Relaxed structures from a DFT study of an O vacancy near the interface of SiO2 on Si(111)

They can include metastable forms and reference structures, such as a clean host or a free molecule. Learned potentials proposed many of the starting structures, and made any amorphous part.

A periodic cell (H6O84Si182, charge +2), relaxed in r2SCAN:
272
Lattice="11.5491 0 0 0 13.3358 0 -0.2515 0.7446 30.4363" pbc="T T T"
Si 9.484 3.641 0.588
Si 7.587 0.17 0.684
Si 11.406 0.267 0.696
Si 3.69 6.949 0.706
Si 11.533 6.895 0.727
Si 1.82 10.255 0.682
Si 5.584 10.338 0.667
Si 9.575 10.267 0.654
Si 1.946 3.538 0.811
Si 7.581 6.831 0.792
Si 3.759 0.371 0.864
Si 5.553 3.526 1.049
Si 7.565 9.158 1.306
Si 7.606 2.428 1.396
Si 11.435 2.51 1.385
Si 1.812 12.495 1.415
Si 1.854 5.772 1.549
Si 5.595 5.829 1.53
Si 9.564 5.817 1.496
Si 11.462 9.132 1.48
Si 3.729 9.162 1.498
Si 5.654 12.502 1.549
Si 9.519 12.459 1.51
Si 3.682 2.442 1.93
Si 7.595 9.147 3.725
Si 7.598 2.471 3.811
Si 11.449 2.494 3.796
Si 3.748 9.147 3.85
Si 11.45 9.135 3.836
Si 1.823 12.487 3.806
Si 1.841 5.792 3.898
Si 5.651 5.8 3.893
Si 9.555 5.801 3.851
Si 5.676 12.484 3.897
Si 9.524 12.472 3.858
Si 3.744 2.473 4.194
Si 9.531 1.369 4.605
Si 7.609 4.698 4.605
Si 1.826 8.032 4.633
Si 9.506 8.041 4.596
Si 5.687 8.051 4.608
Si 7.602 11.341 4.618
Si 3.734 11.371 4.638
Si 11.456 11.361 4.617
Si 1.763 1.336 4.698
Si 5.719 1.347 4.719
Si 11.457 4.688 4.653
Si 3.746 4.732 4.763
Si 9.53 1.37 6.978
Si 7.614 4.702 6.971
Si 11.462 4.693 7.004
Si 1.835 8.031 6.985
Si 5.693 8.041 6.977
Si 9.524 8.035 6.971
Si 7.614 11.348 6.98
Si 3.747 11.369 7.002
Si 11.455 11.364 6.98
Si 1.794 1.345 7.051
Si 5.713 1.353 7.057
Si 3.762 4.718 7.085
Si 7.63 0.228 7.788
Si 11.421 0.233 7.811
Si 3.754 0.253 7.8
Si 1.825 3.582 7.802
Si 5.706 3.592 7.787
Si 9.528 3.589 7.763
Si 3.764 6.948 7.796
Si 7.604 6.924 7.776
Si 11.456 6.926 7.761
Si 1.819 10.248 7.771
Si 9.537 10.25 7.779
Si 5.682 10.26 7.773
Si 1.838 3.587 10.149
Si 5.72 3.592 10.13
Si 9.538 3.594 10.113
Si -0.073 6.928 10.124
Si 3.772 6.933 10.141
Si 7.611 6.928 10.145
Si 1.82 10.24 10.124
Si 5.692 10.26 10.135
Si 9.546 10.258 10.147
Si 7.626 13.568 10.14
Si 3.765 0.257 10.167
Si 11.432 13.573 10.168
Si 3.787 2.507 10.902
Si 7.636 2.457 10.9
Si 11.446 2.477 10.901
Si 1.852 5.812 10.923
Si 5.683 5.803 10.928
Si 9.551 5.821 10.889
Si 3.756 9.154 10.897
Si 7.621 9.157 10.927
Si 1.825 12.456 10.899
Si 5.697 12.474 10.942
Si 11.452 9.133 10.956
Si 9.514 12.465 10.986
Si -0.088 2.48 13.244
Si 3.81 2.535 13.249
Si 7.658 2.455 13.247
Si 9.576 5.826 13.235
Si 3.758 9.15 13.236
Si 1.828 12.44 13.243
Si 1.872 5.811 13.286
Si 5.684 5.792 13.288
Si -0.102 9.125 13.334
Si 7.633 9.164 13.292
Si 5.703 12.477 13.312
Si 9.498 12.477 13.358
Si 1.88 1.365 13.858
Si 7.661 4.689 13.945
Si 5.71 1.395 14.026
Si -0.063 4.699 14.03
Si 5.691 8.04 13.963
Si 3.763 11.354 14.039
Si 9.566 1.381 14.127
Si 1.862 8.03 14.065
Si 9.506 8.005 14.131
Si 11.43 11.366 14.076
Si 3.764 4.722 14.194
Si 7.584 11.348 14.211
Si 1.927 1.345 16.143
Si 7.699 4.655 16.259
Si 5.692 8.041 16.279
Si 5.711 1.409 16.368
Si -0.023 4.716 16.377
Si 1.883 8.035 16.42
Si 3.743 11.341 16.387
Si 11.388 11.363 16.431
Si 9.601 1.408 16.518
Si 9.476 7.942 16.523
Si 3.774 4.73 16.642
Si 7.555 11.33 16.638
Si 3.799 13.581 17.042
Si 1.773 10.272 17.114
Si 0.061 13.623 17.075
Si 1.809 3.459 17.153
Si 5.804 3.636 17.159
Si 7.452 6.789 17.161
Si -0.043 6.93 17.175
Si 7.604 13.65 17.18
Si 9.621 3.675 17.253
Si 3.852 7.045 17.318
Si 5.561 10.154 17.293
Si 9.512 10.158 17.296
H 3.763 13.611 18.522
O 0.515 0.468 18.664
O 1.5 3.018 18.734
O 6.93 6.466 18.72
O 1.659 10.307 18.749
O 7.419 0.563 18.808
O 6.157 3.862 18.769
O 9.747 3.9 18.898
O 4.137 7.43 18.925
O 5.244 9.847 18.908
O 9.63 9.925 18.943
Si 1.182 1.653 19.544
Si 0.167 6.825 19.503
Si 6.578 5.164 19.646
H 1.206 5.836 19.874
Si 4.539 8.716 19.864
O 8.031 11.668 19.994
O 10.253 6.282 20.055
O 0.605 8.28 20.134
Si 8.048 13.27 20.136
O 2.54 1.113 20.238
Si 9.532 4.826 20.221
Si 1.622 9.553 20.167
Si 8.942 10.379 20.329
O 9.543 13.819 20.357
O 7.937 4.893 20.481
O 3.148 9.178 20.551
O 0.14 1.931 20.745
O 5.317 5.372 20.66
O 7.998 9.249 20.987
O 5.546 8.474 21.14
O 1.126 10.637 21.254
Si 10.649 0.908 21.443
O 10.049 10.738 21.433
O 7.212 13.685 21.425
O 4.793 1.372 21.493
O 10.153 4.185 21.557
Si 3.196 1.472 21.652
O -0.138 12.914 21.944
Si 6.744 9.169 21.999
Si -0.117 11.3 22.014
O 2.768 2.969 22.121
Si 5.197 5.519 22.259
Si 6.032 0.833 22.359
O 1.395 6.78 22.571
O 6.335 10.634 22.573
O 10.038 1.789 22.675
O 6.656 6.08 22.666
O 3.955 6.451 22.75
O 2.688 13.774 22.807
Si 10.484 3.347 22.875
H 0.591 7.175 22.913
O 5.115 4.107 23.064
O 6.616 1.981 23.326
O 0.476 3.411 23.26
O 5.551 12.977 23.317
O 7.188 8.421 23.393
Si 2.046 3.39 23.514
Si 2.566 6.341 23.596
O -0.016 10.873 23.565
Si 6.044 11.554 23.858
Si 7.055 6.924 23.962
Si 6.019 3.254 24.074
O 2.491 4.809 24.087
O 9.778 4.022 24.169
Si 2.322 0.705 24.361
O 2.428 2.289 24.645
O 8.427 6.326 24.64
O 0.786 13.628 24.623
O 7.257 4.036 24.724
O 4.844 11.011 24.794
O 7.341 11.75 24.843
H 9.876 13.101 24.843
O 2.309 10.846 24.928
Si 8.65 4.757 25.008
O 5.801 6.723 24.995
O 2.381 7.168 24.994
Si 0.722 10.582 24.952
O 0.551 9.028 25.307
O 3.322 13.221 25.329
O 5.128 2.835 25.373
Si 11.152 13.066 25.549
Si 3.56 11.634 25.551
O 0.05 11.584 26.046
Si 1.476 7.951 26.073
Si 7.564 11.938 26.427
O 8.997 4.557 26.61
Si 5.759 6.417 26.576
O 7.617 13.528 26.834
O 11.031 0.693 26.864
Si 5.335 3.361 26.868
O 8.965 11.266 26.882
O 5.918 4.854 26.956
O 0.37 7.126 26.959
O 7.038 7.231 27.089
O 2.472 8.632 27.163
O 3.771 11.443 27.152
O 4.378 6.85 27.26
O 6.383 11.275 27.274
O 6.404 2.432 27.675
O 3.909 3.308 27.652
O 10.671 9.38 27.829
O 8.985 2.131 27.947
O 11.037 3.236 27.888
Si 9.513 3.837 27.919
Si 7.485 1.299 27.975
O 9.471 7.053 28.02
Si 3.742 8.118 28.019
Si 5.017 10.861 28.004
Si 10.687 1.645 28.055
Si 10.924 7.781 28.062
O 4.882 9.255 28.1
Si 9.361 10.297 28.116
Si 7.989 7.669 28.28
O 8.128 9.274 28.377
Si 3.534 3.207 29.197
O 9.106 4.444 29.331
O 9.523 11.198 29.447
O 7.343 0.728 29.454
O 11.035 1.006 29.454
O -0.016 7.548 29.534
O 3.311 7.664 29.501
O 5.063 11.434 29.507
O 2.24 4.046 29.648
O 7.287 7.157 29.628
H 1.582 10.964 29.625
O 3.606 1.682 29.703
H 4.811 3.998 29.85

A periodic cell (H6O84Si182), relaxed in r2SCAN:
272
Lattice="11.5491 0 0 0 13.3358 0 -0.2515 0.7446 30.4363" pbc="T T T"
Si 2.045 3.431 0.626
Si 9.518 3.625 0.647
Si 5.766 3.712 0.641
Si 7.559 0.261 0.696
Si 11.391 0.269 0.711
Si 0.042 6.877 0.74
Si 9.519 10.21 0.662
Si 1.848 10.278 0.736
Si 5.591 10.332 0.736
Si 3.723 0.381 0.788
Si 3.799 6.947 0.78
Si 7.626 6.886 0.892
Si 11.508 2.52 1.365
Si 1.929 5.699 1.449
Si 7.557 9.172 1.44
Si 9.486 12.452 1.449
Si 7.59 2.522 1.458
Si 9.614 5.822 1.517
Si 11.472 9.133 1.458
Si 1.809 12.52 1.463
Si 5.634 12.53 1.517
Si 5.698 5.806 1.624
Si 3.74 9.159 1.57
Si 3.95 2.558 1.664
Si 7.666 2.466 3.818
Si 11.488 2.495 3.776
Si 1.889 5.765 3.825
Si 11.469 9.142 3.824
Si 7.603 9.168 3.822
Si 1.824 12.505 3.834
Si 9.534 12.478 3.822
Si 9.586 5.805 3.868
Si 5.697 5.862 3.937
Si 3.772 9.165 3.907
Si 5.679 12.51 3.874
Si 3.798 2.491 3.962
Si 1.838 1.382 4.644
Si 9.579 1.369 4.611
Si 7.636 4.701 4.614
Si 11.503 4.693 4.632
Si 1.842 8.009 4.602
Si 9.536 8.046 4.613
Si 7.609 11.38 4.626
Si 11.459 11.369 4.612
Si 5.737 1.384 4.669
Si 3.795 4.714 4.705
Si 5.702 8.075 4.695
Si 3.748 11.397 4.651
Si 1.842 1.372 7.01
Si 5.73 1.374 7.016
Si 9.582 1.368 6.976
Si -0.051 4.703 6.988
Si 3.788 4.716 7.037
Si 7.649 4.715 6.971
Si 1.854 8.029 6.963
Si 9.552 8.048 6.985
Si 5.712 8.076 7.036
Si 3.769 11.393 7.01
Si 7.631 11.379 6.987
Si 11.471 11.377 6.974
Si 11.476 0.25 7.802
Si 3.784 0.279 7.798
Si 7.653 0.26 7.775
Si 1.859 3.597 7.794
Si 5.73 3.605 7.772
Si 9.565 3.596 7.754
Si 3.781 6.944 7.784
Si 7.63 6.935 7.788
Si 11.482 6.933 7.765
Si 1.839 10.253 7.754
Si 5.702 10.294 7.803
Si 9.554 10.269 7.781
Si 7.646 0.256 10.13
Si 1.865 3.603 10.142
Si 5.741 3.606 10.118
Si 9.569 3.606 10.105
Si -0.049 6.939 10.128
Si 3.788 6.939 10.133
Si 1.841 10.251 10.112
Si 9.565 10.275 10.148
Si -0.078 0.25 10.16
Si 3.79 0.277 10.167
Si 7.636 6.941 10.153
Si 5.715 10.29 10.156
Si -0.073 2.49 10.899
Si 3.81 2.525 10.907
Si 7.659 2.478 10.896
Si 1.872 5.824 10.931
Si 5.701 5.816 10.925
Si 9.576 5.83 10.895
Si 3.776 9.165 10.892
Si 7.642 9.174 10.934
Si 1.854 12.466 10.903
Si -0.076 9.148 10.954
Si 5.722 12.502 10.958
Si 9.54 12.487 10.974
Si -0.062 2.496 13.243
Si 7.676 2.474 13.245
Si 9.597 5.835 13.241
Si 3.775 9.166 13.234
Si 1.85 12.452 13.249
Si 3.828 2.553 13.255
Si 1.89 5.826 13.294
Si 5.7 5.807 13.288
Si -0.082 9.142 13.333
Si 7.653 9.179 13.295
Si 5.725 12.501 13.325
Si 9.519 12.496 13.35
Si 1.9 1.378 13.871
Si 5.729 1.419 14.041
Si -0.042 4.712 14.044
Si 7.676 4.706 13.952
Si 5.707 8.056 13.965
Si 3.785 11.369 14.048
Si 9.588 1.4 14.12
Si 1.881 8.046 14.073
Si 9.527 8.017 14.13
Si -0.102 11.381 14.083
Si 3.781 4.738 14.206
Si 7.609 11.364 14.215
Si 1.943 1.357 16.158
Si 7.706 4.675 16.268
Si 5.706 8.062 16.282
Si 5.729 1.433 16.383
Si -0.006 4.728 16.394
Si 1.9 8.053 16.431
Si 3.763 11.358 16.397
Si 11.398 11.376 16.442
Si 9.621 1.43 16.509
Si 9.497 7.949 16.519
Si 7.582 11.341 16.644
Si 3.784 4.748 16.658
Si 1.788 10.292 17.122
Si 0.071 13.637 17.085
Si 3.818 13.598 17.058
Si 1.822 3.467 17.179
Si 5.814 3.662 17.186
Si 7.466 6.813 17.163
Si -0.024 6.944 17.191
Si 7.63 13.666 17.169
Si 9.627 3.697 17.259
Si 3.87 7.068 17.334
Si 5.582 10.174 17.302
Si 9.53 10.153 17.317
H 3.778 13.629 18.539
O 0.501 0.48 18.683
O 6.94 6.51 18.727
O 7.464 0.589 18.796
O 1.513 3.017 18.761
O 6.155 3.912 18.798
O 1.663 10.331 18.759
O 9.733 3.929 18.905
O 4.157 7.462 18.942
O 5.27 9.872 18.921
O 9.638 9.86 18.961
Si 0.184 6.847 19.521
Si 1.177 1.655 19.572
Si 6.58 5.219 19.666
H 1.227 5.863 19.897
Si 4.559 8.749 19.881
O 8.108 11.67 19.923
O 10.275 6.298 20.078
Si 8.056 13.263 20.124
Si 9.53 4.852 20.232
O 0.623 8.303 20.152
Si 1.635 9.581 20.179
O 2.52 1.097 20.279
Si 8.968 10.371 20.339
O 9.511 0.528 20.437
O 7.939 4.955 20.5
O 3.163 9.212 20.556
O 5.335 5.449 20.691
O 0.132 1.942 20.769
O 7.995 9.3 21.05
O 5.551 8.524 21.171
O 1.146 10.67 21.264
O 10.078 10.743 21.434
O 7.115 13.557 21.365
Si 10.649 0.932 21.495
O 4.762 1.383 21.529
O 10.126 4.178 21.557
Si 3.166 1.47 21.699
Si -0.1 11.313 22.041
O -0.142 12.926 21.972
O 2.721 2.969 22.143
Si 6.73 9.228 22.055
Si 6.05 0.866 22.337
Si 5.198 5.562 22.295
O 1.388 6.809 22.623
O 6.307 10.702 22.601
O 10.068 1.813 22.736
O 6.633 6.134 22.753
O 3.952 6.49 22.782
Si 10.453 3.392 22.908
O 2.662 13.78 22.857
H 0.603 7.222 22.988
O 6.756 2.095 23.106
O 5.108 4.129 23.051
O 0.443 3.533 23.279
O 5.604 13.092 23.405
Si 2.01 3.423 23.534
O 7.149 8.475 23.453
Si 2.57 6.365 23.64
O 0.009 10.865 23.581
Si 6.042 11.628 23.898
Si 6.047 3.227 23.997
O 2.514 4.825 24.101
Si 7.013 6.983 24.056
O 9.7 4.065 24.166
Si 2.271 0.725 24.409
O 2.336 2.313 24.661
O 8.385 6.359 24.709
O 0.738 13.632 24.656
O 7.187 4.058 24.764
O 4.828 11.093 24.812
H 9.85 13.043 24.828
O 7.349 11.77 24.863
O 2.397 7.181 25.037
Si 0.728 10.584 24.988
O 2.311 10.867 24.975
O 5.136 2.532 25.143
Si 8.588 4.776 25.055
O 5.792 6.827 25.121
O 0.567 9.027 25.328
O 3.273 13.257 25.383
Si 3.547 11.677 25.607
Si 11.101 13.053 25.577
Si 1.479 7.951 26.123
O 0.034 11.58 26.068
Si 7.575 11.973 26.45
O 8.956 4.537 26.631
Si 5.601 6.215 26.618
Si 5.037 3.06 26.669
O 5.334 4.637 26.662
O 7.656 13.553 26.846
O 10.917 0.69 26.867
O 8.967 11.271 26.875
O 0.361 7.097 26.957
O 2.453 8.635 27.221
O 3.779 11.475 27.196
O 3.575 2.703 27.283
O 6.994 6.58 27.33
O 4.31 6.821 27.33
O 6.382 11.35 27.306
O 6.268 2.372 27.515
O 8.01 9.066 27.846
O 10.6 9.304 27.803
O 10.983 3.224 27.884
Si 7.395 1.341 27.962
O 8.906 2.167 27.979
Si 9.469 3.849 27.964
O 9.473 6.939 28.034
O 4.928 9.248 27.954
Si 9.223 10.141 28.009
Si 5.035 10.855 28.02
Si 10.611 1.645 28.075
Si 10.897 7.72 28.072
Si 3.759 8.141 28.053
Si 7.95 7.49 28.231
Si 3.368 2.863 28.906
H 4.613 3.533 29.283
O 2.108 3.78 29.439
O 9.109 4.461 29.378
O 9.229 10.895 29.434
O 7.226 0.819 29.452
O 10.989 0.99 29.456
O -0.018 7.538 29.531
O 5.079 11.317 29.549
O 3.314 1.367 29.567
O 3.404 7.807 29.57
O 7.366 7.384 29.703
H 1.649 10.989 29.679

A periodic cell (H6O84Si182, charge +1, net moment 1 μB), relaxed in HSE06:
272
Lattice="11.5491 0 0 0 13.3358 0 -0.2515 0.7446 30.4363" pbc="T T T"
Si 9.527 3.633 0.624
Si 7.579 0.213 0.699
Si 11.399 0.269 0.716
Si 2.002 3.474 0.694
Si 0.028 6.889 0.746
Si 9.542 10.222 0.68
Si 1.833 10.272 0.738
Si 5.585 10.335 0.72
Si 3.74 0.372 0.82
Si 3.752 6.958 0.75
Si 7.629 6.875 0.879
Si 5.697 3.616 1.057
Si 11.487 2.514 1.395
Si 7.558 9.172 1.413
Si 7.657 2.456 1.47
Si 1.906 5.723 1.492
Si 9.609 5.818 1.525
Si 11.471 9.131 1.492
Si 9.508 12.447 1.485
Si 1.812 12.511 1.458
Si 5.644 12.52 1.538
Si 5.662 5.859 1.61
Si 3.733 9.164 1.558
Si 3.8 2.488 1.81
Si 7.651 2.467 3.844
Si 11.474 2.495 3.801
Si 11.463 9.138 3.847
Si 7.601 9.16 3.803
Si 1.824 12.498 3.834
Si 9.533 12.475 3.847
Si 1.872 5.776 3.857
Si 5.679 5.844 3.94
Si 9.582 5.802 3.874
Si 3.763 9.158 3.898
Si 5.68 12.499 3.889
Si 3.765 2.479 4.092
Si 9.568 1.364 4.629
Si 7.63 4.704 4.619
Si 1.838 8.016 4.623
Si 9.526 8.043 4.619
Si 7.608 11.367 4.633
Si 11.46 11.366 4.624
Si 1.799 1.357 4.69
Si 5.731 1.368 4.697
Si 3.775 4.724 4.738
Si 11.491 4.691 4.653
Si 5.696 8.07 4.68
Si 3.744 11.389 4.653
Si 1.82 1.36 7.044
Si 5.724 1.365 7.037
Si 9.564 1.368 6.991
Si 7.636 4.712 6.977
Si 11.486 4.7 7.003
Si 1.847 8.028 6.978
Si 9.541 8.042 6.988
Si 5.705 8.064 7.026
Si 3.761 11.385 7.012
Si 7.626 11.368 6.991
Si 11.465 11.372 6.983
Si 3.778 4.719 7.064
Si 7.644 0.247 7.785
Si 11.453 0.24 7.817
Si 3.773 0.269 7.804
Si 1.847 3.592 7.803
Si 5.721 3.6 7.779
Si 9.552 3.595 7.761
Si 3.774 6.947 7.795
Si 7.621 6.931 7.79
Si 11.473 6.931 7.769
Si 1.832 10.251 7.762
Si 5.695 10.284 7.796
Si 9.548 10.261 7.783
Si 7.637 0.248 10.135
Si 1.855 3.598 10.147
Si 5.733 3.601 10.12
Si 9.556 3.603 10.108
Si -0.059 6.935 10.128
Si 3.781 6.937 10.138
Si 1.832 10.247 10.115
Si 5.705 10.28 10.149
Si 9.557 10.269 10.147
Si 3.78 0.27 10.168
Si 7.626 6.936 10.153
Si 11.454 13.581 10.168
Si -0.085 2.486 10.895
Si 3.802 2.519 10.902
Si 7.649 2.471 10.894
Si 1.863 5.82 10.926
Si 5.693 5.811 10.924
Si 9.566 5.827 10.891
Si 3.767 9.162 10.89
Si 7.633 9.168 10.927
Si 1.843 12.462 10.898
Si 5.711 12.492 10.95
Si -0.085 9.143 10.952
Si 9.528 12.478 10.976
Si -0.073 2.492 13.235
Si 3.82 2.548 13.247
Si 7.666 2.468 13.238
Si 9.588 5.831 13.234
Si 3.767 9.161 13.227
Si 1.84 12.448 13.24
Si 1.882 5.821 13.285
Si 5.691 5.801 13.281
Si -0.092 9.136 13.327
Si 7.644 9.173 13.286
Si 5.715 12.494 13.314
Si 9.508 12.489 13.346
Si 1.891 1.375 13.852
Si 7.668 4.7 13.939
Si 5.72 1.412 14.028
Si -0.05 4.708 14.03
Si 5.699 8.051 13.951
Si 3.775 11.364 14.034
Si 9.579 1.395 14.109
Si 1.872 8.04 14.059
Si 9.518 8.012 14.122
Si -0.111 11.376 14.07
Si 3.772 4.734 14.193
Si 7.598 11.358 14.201
Si 1.938 1.355 16.136
Si 7.699 4.668 16.252
Si 5.699 8.056 16.265
Si 5.72 1.427 16.369
Si -0.012 4.724 16.377
Si 1.89 8.048 16.411
Si 3.751 11.355 16.378
Si 11.39 11.374 16.424
Si 9.614 1.426 16.492
Si 9.486 7.945 16.508
Si 3.777 4.746 16.637
Si 7.569 11.339 16.622
Si 3.808 13.594 17.036
Si 7.456 6.803 17.147
Si 1.778 10.286 17.099
Si 0.068 13.637 17.062
Si 1.819 3.463 17.158
Si 5.806 3.657 17.165
Si 9.623 3.693 17.24
Si -0.032 6.94 17.172
Si 7.623 13.661 17.151
Si 3.862 7.066 17.313
Si 5.572 10.17 17.277
Si 9.518 10.154 17.292
H 3.759 13.627 18.515
O 0.507 0.483 18.653
O 1.518 3.011 18.736
O 6.93 6.491 18.705
O 1.656 10.317 18.731
O 7.46 0.579 18.776
O 6.14 3.904 18.774
O 9.734 3.925 18.881
O 4.152 7.464 18.915
O 5.261 9.87 18.891
O 9.625 9.879 18.933
Si 1.181 1.651 19.547
Si 0.184 6.838 19.501
Si 6.576 5.202 19.646
H 1.229 5.856 19.869
Si 4.554 8.75 19.853
O 8.103 11.678 19.922
O 10.28 6.282 20.057
O 0.628 8.292 20.126
Si 8.052 13.27 20.109
Si 9.531 4.841 20.21
Si 1.632 9.574 20.152
O 2.524 1.101 20.26
Si 8.963 10.376 20.317
O 9.508 0.532 20.412
O 7.941 4.94 20.468
O 3.16 9.214 20.528
O 0.135 1.927 20.744
O 5.338 5.417 20.683
O 7.989 9.302 21.015
O 5.547 8.528 21.142
O 1.138 10.662 21.233
O 10.075 10.725 21.415
O 7.121 13.581 21.352
Si 10.647 0.923 21.467
O 4.758 1.361 21.522
O 10.121 4.171 21.541
Si 3.165 1.464 21.682
O -0.158 12.912 21.948
Si 6.734 9.213 22.024
Si -0.105 11.301 22.012
O 2.738 2.961 22.138
Si 6.04 0.844 22.331
Si 5.204 5.534 22.285
O 1.402 6.795 22.603
O 6.312 10.668 22.612
O 10.072 1.806 22.709
O 6.643 6.103 22.728
O 3.962 6.461 22.78
O 2.652 13.78 22.842
Si 10.465 3.379 22.881
H 0.614 7.207 22.957
O 5.121 4.113 23.063
O 6.721 2.052 23.151
O 0.456 3.507 23.247
O 7.183 8.445 23.403
O 5.602 13.051 23.38
Si 2.017 3.411 23.52
Si 2.572 6.349 23.624
O 0.016 10.858 23.554
Si 6.041 11.601 23.895
Si 6.053 3.219 24.015
Si 7.042 6.963 24.012
O 2.503 4.814 24.094
O 9.736 4.051 24.157
Si 2.275 0.722 24.393
O 2.348 2.307 24.654
O 7.227 4.033 24.746
O 8.406 6.337 24.677
O 0.746 13.63 24.654
O 4.827 11.078 24.815
H 9.847 13.086 24.85
O 7.339 11.758 24.874
Si 8.618 4.761 25.03
O 2.383 7.166 25.021
Si 0.726 10.581 24.961
O 2.306 10.869 24.969
O 5.816 6.829 25.077
O 5.156 2.596 25.216
O 0.57 9.026 25.311
O 3.279 13.253 25.363
Si 3.544 11.675 25.592
Si 11.114 13.055 25.573
O 0.021 11.569 26.038
Si 1.477 7.949 26.101
Si 7.562 11.965 26.456
O 8.982 4.537 26.619
Si 5.66 6.284 26.592
Si 5.13 3.144 26.728
O 5.504 4.698 26.732
O 10.971 0.667 26.891
O 8.956 11.282 26.899
O 7.631 13.548 26.852
O 0.364 7.12 26.966
O 2.46 8.625 27.198
O 3.771 11.485 27.187
O 7.035 6.74 27.269
O 4.35 6.847 27.304
O 6.372 11.34 27.312
O 3.684 2.892 27.415
O 6.315 2.4 27.585
O 10.619 9.337 27.816
O 11.008 3.217 27.877
Si 9.494 3.835 27.939
Si 7.429 1.333 27.971
O 8.942 2.151 27.961
Si 3.754 8.139 28.037
O 8.039 9.134 28.025
O 4.9 9.268 28.005
Si 5.017 10.872 28.021
Si 10.644 1.639 28.072
O 9.49 6.981 28.058
Si 10.915 7.754 28.08
Si 9.265 10.196 28.057
Si 7.978 7.538 28.265
Si 3.449 3.022 29.021
O 9.123 4.432 29.363
O 7.285 0.809 29.464
O 10.999 1.012 29.472
H 4.654 3.756 29.487
O 2.141 3.872 29.523
O -0.011 7.569 29.546
O 3.381 7.757 29.545
O 9.332 10.985 29.46
O 5.064 11.356 29.547
O 3.438 1.51 29.632
O 7.354 7.29 29.708
H 1.613 10.983 29.683
